Simulation summary

crystal, system, functional, remark, initial-state O 1s binding-energy shift (relative to its element's mean in the defect-free film) [eV], initial-state O 1s binding-energy shift (relative to the same atom without the defect) [eV]
low-density amorphous InGaZnO4 (4.75 g/cm³), "O atom (neighbours Ga at 1.83 Å (which has 3 O), In at 2.06 Å (6 O), In at 2.13 Å (5 O); 2.73 Å from the defect) at an O vacancy holding two H (charge 0; as two H on metals; the missing O was bonded to 1 In, 1 Ga and 1 Zn; nearest metals Ga at 2.0 Å, Zn at 2.2 Å, In at 2.2 Å, Ga at 3.0 Å and Zn at 3.7 Å)", r2SCAN meta-GGA, not checked against measurements; a learned potential made the glass; with the core hole its sign may differ, -0.45, -0.29
amorphous 1:3:2 indium-gallium-zinc oxide, "O atom (bonded to 1 In, 1 Ga and 1 Zn; 3.51 Å from the defect) at interstitial H (charge -1; as H on metal; nearest metals Zn at 1.6 Å, Ga at 1.8 Å, Zn at 2.8 Å, Zn at 2.9 Å and Ga at 2.9 Å)", r2SCAN meta-GGA, "not checked against measurements; a learned potential made the glass; usually not the lowest form at this charge; without the cell's charged background, about 0.2 eV higher per unit of positive charge; with the core hole its sign may differ", -0.28, 0.00
amorphous form of In2O3, "O atom (bonded to 3 In; to 4 In without the defect; 2.65 Å from the defect) at an O vacancy holding two H (charge +2; as one H on metal and a hydroxyl; the missing O was bonded to 4 In; nearest metals In at 2.1 Å, In at 2.5 Å, In at 2.8 Å, In at 2.9 Å and In at 3.5 Å)", r2SCAN meta-GGA, "not checked against measurements; a learned potential made the glass; without the cell's charged background, about 0.2 eV higher per unit of positive charge; with the core hole its sign may differ", 0.23, 0.17
amorphous In-Ga oxide (In:Ga = 1:5), "O atom (bonded to 2 In and 1 Ga; 2.83 Å from the defect) at an O vacancy (charge 0; the missing O was bonded to 3 Ga; nearest metals Ga at 1.5 Å, Ga at 1.6 Å, Ga at 2.2 Å, Ga at 3.5 Å and Ga at 3.9 Å)", r2SCAN meta-GGA, not checked against measurements; a learned potential made the glass; with the core hole its sign may differ, 0.13, 0.26